First-principles data

Formula & Case & Method & Remark & Core-level Ir 4f7/2 binding energy (from the Fermi level, calibrated to one measured line) [eV] & Core-level Ir 4f7/2 binding-energy shift (relative to the substrate's own line) [eV] & Initial-state part of the Ir 4f7/2 shift (relative to the substrate's own line) [eV] & Final-state (screening) part of the Ir 4f7/2 shift (relative to the substrate's own line) [eV] \\
\hline
clean (111) surface of iridium & surface Ir atom (bonded to 9 Ir, and to Cl and W of the adsorbate; 0.2 Å above the adsorbate-free surface's top heavy atom; one of 2 alike) beside reacted WCl6 (split into Cl5W (on Ir) and Cl (on Ir)), at a coverage of 0.98/nm² & r2SCAN ΔSCF on r2SCAN+rVV10 geometries & its lab check passed, but had no case like this; other products may be lower & 60.61 & -0.20 & -0.25 & 0.05 \\